First-principles data

[DFT (r2SCAN)] Y3Zn2CdIn6 (space group C2/m, #12): average volume per atom = 22.9 Å^3/atom